According to GGA-PBEsol, a Cᵢ× center in titanium carbide (Ti₄C₃) in C2/m, No. 12 (under +3% of biaxial strain in the (10-10) plane, 28-atom cell) has a maximum host-atom displacement of 0.700 angstrom.
According to GGA-PBEsol, a Caᵢ× center in CaSbAsO₆ in P312, No. 149 (27-atom cell) (remark: doubtful: the result may have an error that comes from the set-up or the analysis) has a maximum host-atom displacement of 2.813 angstrom.
According to LDA, an Oᵢ× center in InSb-I (32-atom cell) has a maximum host-atom displacement of 0.468 angstrom.
At the GGA-PBEsol level, an Oᵢ× center in magnesium cobalt oxide (MgCo₄O₈) in R3m, No. 160 (26-atom cell) shows a maximum host-atom displacement of 0.133 angstrom.
According to PBE+D3(BJ), a Fᵢ× center in SnSSe in P3m1, No. 156 (24-atom cell) has a maximum host-atom displacement of 0.711 angstrom.
According to GGA-PBE, a neutral F interstitial in Ga5AlAs6 in P3m1 (36-atom cell) has a maximum host-atom displacement of 0.312 angstrom.
According to GGA-PBE, a neutral N interstitial in WRh3 in P63/mmc (under +1% of biaxial strain in the (0001) plane, 24-atom cell) has a maximum host-atom displacement of 0.133 angstrom.
According to GGA-PBEsol, a Fᵢ× center in HfZrTiGeO₈ in I4̄, No. 82 (24-atom cell) has a maximum host-atom displacement of 0.520 angstrom.
According to GGA-PBEsol, a Liᵢ× center in GeC₃ in P4̄m2, No. 115 (32-atom cell) has a maximum host-atom displacement of 0.083 angstrom.
According to GGA-PBE, a Hᵢ× center in lanthanum titanium bismuth oxide (La₂TiBiO₆) in R3, No. 146 (30-atom cell) has a maximum host-atom displacement of 0.518 angstrom.
According to GGA-PBEsol, a neutral O vacancy (site 2 of 2) in SrCaAu4O8 in I-4 (28-atom cell) has a maximum host-atom displacement of 0.378 angstrom.
According to GGA-PBE, a Liᵢ× center in gallium nitride (GaN) in P6₃mc, No. 186 (under +4.5% of biaxial strain in the (0001) plane, 36-atom cell) has a maximum host-atom displacement of 0.115 angstrom.
At the r²SCAN level, a Paᵢ× center in protactinium antimonide (Pa₃Sb₄) in I4̄3d, No. 220 (28-atom cell) shows a maximum host-atom displacement of 0.353 angstrom.
At the r²SCAN level, a Hᵢ× center in luzonite-type Al₀.₂₅Ga₀.₇₅As (64-atom cell) shows a maximum host-atom displacement of 0.455 angstrom.
According to r²SCAN, a Laᵢ× center in B1 LaSe (32-atom cell) has a maximum host-atom displacement of 0.361 angstrom.
At the GGA-PBEsol level, a Cuᵢ× center in lithium chloride (LiCl) in R3̄m, No. 166 (under +1% of biaxial strain in the (111) plane, 32-atom cell) shows a maximum host-atom displacement of 0.328 angstrom.